SevenNet-l3i5 (machine-learned potential) gives La2Pd6Al (P-3m1) an elastic constant C44 of 18.20 GPa, a νH of 0.394, a longitudinal acoustic velocity (polycrystalline average) of 3.973 km/s, a vt (polycrystal) of 1.662 km/s and an elastic Debye temperature θD of 207.8 K.

r2SCAN meta-GGA gives the neutral point defect Si_Ni in TiNiSi4 (C2/m) (36-atom cell) a density of electronic states g(E) within roughly 0.4 eV on either side of the Fermi level of 0.385 states/eV per atom.

HSEsol predicts that the (100) CoTi2Si2 surface (P4/mbm) (5.9 Å film) has a density of electronic states g(E) within roughly 0.2 eV on either side of the Fermi level of 0.561 states/eV per atom.

TM gives Zr3Se4 (P-1) a calculated bandgap of 0.00 eV.

HSE06 hybrid DFT predicts that the (100) ZnTe surface (P42/mnm) (18.5 Å film) has an IP of 5.85 eV. Measurements on ZnTe (phase not stated) find an ionisation energy of 5.76 eV (photothreshold).

r2SCAN meta-GGA predicts that ordered Ag2Zn0.5Cd0.5SiS2Se2 (P1) has an average volume per atom of 23.0 Å³/atom.

HSE06 hybrid DFT predicts that W substituting for Cu (site 1 of 2) in kesterite Cu2ZnSnSe4 (I-4) (1 in 8) has a calculated energy of the lowest unoccupied state relative to the highest occupied state of 0.000 eV.

OFR2 gives S-site vanadium in SO3 (P21/c) (1 in 8) (remark: doubtful: it includes the strain energy of another functional's geometry) an energy of substitution of -2.88 eV.

r2SCAN meta-GGA predicts that the (110) Ti2RuAu surface (P4/mmm) (4.3 Å film) has a surface energy σ of 1.77 J/m².

r2SCAN+SOC predicts that the neutral point defect Va_Sr in SrZn2Al6 (P4/mmm) (36-atom cell, from the pure elements) has a formation enthalpy of 2.57 eV.

r2SCAN meta-GGA gives the (0001) Fe2Ga3 surface (P-3m1) (9.8 Å film) a mean nearest-neighbour distance of 2.430 Å, a vertical distance between the film's topmost and bottommost nuclei of 8.917 Å and a shortest interatomic distance d_min of 2.387 Å.

DFT (PBEsol) gives the point defect Ba_Y in LaYP2 (P4/mmm) (1 in 8) an a-axis length of 4.141 Å, a cell parameter along the c axis of 5.841 Å, an average distance from the dopant site to its 6 nearest neighbors of 3.092 Å and a relative change in volume per atom of 2.538 %.

DFT (PBEsol) gives C substituting for N in Zn4P6N12Se (I-43m) (1 in 24) a net spin magnetization integrated over the cell of 1 Bohr magnetons and a largest local magnetic moment (spin contribution) of 0.395 Bohr magnetons.

HSE06 hybrid DFT gives the neutral point defect Va_N in Hf8C5N3 (R-3m) (32-atom cell) a density of electronic states g(E) within roughly 0.4 eV on either side of the Fermi level of 0.179 states/eV per atom.

r2SCAN+D3(BJ)-ATM predicts that ordered SrIn0.5Ga1.5O4 (R-3m) has an ε(0) of 11.8.

PET-MAD-S 1.6 (machine-learned potential) gives the (110) surface of CuAlGe (F-43m) (10.1 Å film) a surface energy σ of 1.02 J/m².